First-principles data

Task: estimate the DFT (r2SCAN) result for Ga3Ir4Ni in I4/mmm.
Answer: net magnetization 0.21 Bohr magnetons per atom

Task: estimate the r2SCAN+U result for B12Na2Ni2O21 in C2/c.
Answer: net magnetization 0.00 Bohr magnetons per atom

Q: What does r2SCAN+U give for Li2CeYF8 in I-4?
A: The net magnetization is 0.08 Bohr magnetons per atom.

Q: What does DFT (r2SCAN) give for Ba3Ga2O8Y in C2/m?
A: The net magnetization is 0.07 Bohr magnetons per atom.

Task: estimate the DFT (r2SCAN) result for Mn12P7Ti2 in P-6.
Answer: net magnetization 0.00 Bohr magnetons per atom

Q: What does r2SCAN+rVV10 give for CuGdSrTe3 in Cmcm?
A: The net magnetization is 0.00 Bohr magnetons per atom.

Task: estimate the DFT (r2SCAN) result for CuTiTaS4 in Imma.
Answer: net magnetization 0.00 Bohr magnetons per atom

Task: estimate the r2SCAN+rVV10 result for AgCl9K3Mg2 in C2/m.
Answer: net magnetization 0.00 Bohr magnetons per atom

Q: What does DFT (r2SCAN) give for bixbyite-type uranium sesquinitride?
A: The net magnetization is 0.60 Bohr magnetons per atom.

Task: estimate the DFT (r2SCAN) result for Co2InTi2 in Cmmm.
Answer: net magnetization 0.00 Bohr magnetons per atom

Q: What does DFT (r2SCAN) give for Hf3Ti2Ir3 in P63/mcm?
A: The net magnetization is 0.00 Bohr magnetons per atom.

Task: estimate the DFT (r2SCAN) result for CoIn2Sc in Cmcm.
Answer: net magnetization 0.00 Bohr magnetons per atom

Q: What does r2SCAN+rVV10 give for K3NaPa2Se6 in C2/m?
A: The net magnetization is 0.00 Bohr magnetons per atom.

Q: What does DFT (r2SCAN) give for IrLa3Sn3 in C2/m?
A: The net magnetization is 0.00 Bohr magnetons per atom.

Task: estimate the DFT (r2SCAN) result for NbVCrMn in F-43m.
Answer: net magnetization 0.18 Bohr magnetons per atom

Q: What does DFT (r2SCAN) give for Fe14RhIr in P4/mmm?
A: The net magnetization is 2.49 Bohr magnetons per atom.

Q: What does DFT (r2SCAN) give for Hf5Sc5Sn6 in Amm2?
A: The net magnetization is 0.00 Bohr magnetons per atom.

Task: estimate the r2SCAN+rVV10 result for AgCl5KPu in C2/c.
Answer: net magnetization 0.62 Bohr magnetons per atom

Task: estimate the DFT (r2SCAN) result for Cu2O5Se in C2/c.
Answer: net magnetization 0.00 Bohr magnetons per atom

Task: estimate the DFT (r2SCAN) result for Ba8Pt2RhZn in P2/m.
Answer: net magnetization 0.02 Bohr magnetons per atom

Task: estimate the DFT (r2SCAN) result for AuO8RuS2 in P-1.
Answer: net magnetization 0.00 Bohr magnetons per atom

Task: estimate the DFT (r2SCAN) result for Zr3Fe4Ge2Si2 in Immm.
Answer: net magnetization 0.00 Bohr magnetons per atom

Task: estimate the r2SCAN+rVV10 result for Ag2PbAuCl6 in P-1.
Answer: net magnetization 0.00 Bohr magnetons per atom

Task: estimate the r2SCAN+rVV10 result for CaCl6LiPu in P-31c.
Answer: net magnetization 0.56 Bohr magnetons per atom